{"compound": "amorphous form of AlF₃", "system": "reaction Al* + 3 F* + 3 C2H6(g) → Al vacancy + Al(C2H5)3(g) + 3 HF(g) at a top Al atom (originally bonded to 5 F), surface unit cell of 1.39 nm²", "method": "r2SCAN+rVV10", "remark": "this method missed its lab check on which materials etch; one site of one small amorphous model", "net reaction energy per atom removed [eV]": 10.66}